DFT results

When Al1 Ti1 (P4/mmm) is measured, the formation enthalpy is -72.4 kJ/mol (from fcc Al and alpha-Ti).
Task: estimate the DFT (LDA) result for Al1 Ti1 (space group #62) (remark: doubtful: it includes the strain energy of another functional's geometry).
Answer: formation energy per atom -0.40 eV/atom

Task: estimate the HSE12s result for Au3 Bi2 Sn1 (space group #139).
Answer: lowest optical phonon frequency at Γ (imaginary shown as negative) 16.40 cm-1

Task: estimate the r²SCAN+D3(BJ)-ATM result for K1 Na1 Nb2 O6 (space group #160).
Answer: mean atomic volume 12.6 Å3/atom

Q: What does DFT (LDA) give for Ga1 Ge1 K1 (space group #194) (on the lattice of KGaSi) (remark: doubtful: the gap is so narrow that the bands may be crossed or inverted)?
A: The computed minimum direct band gap is 0.491 eV.